First-principles data

With DFT (r2SCAN), we obtain for a neutral iron monovacancy (site 4 of 4) in MnFe9Co2 (space group No. 123) (24 atoms/cell) a near-Fermi-level density of states (DOS, window half-width ≈ 0.4 eV) of 0.712 states/eV per atom, a spin polarisation near the Fermi level of -61.87 %, a total spin moment per cell of 60.21 μ_B and a largest on-site spin moment of 3.362 μ_B.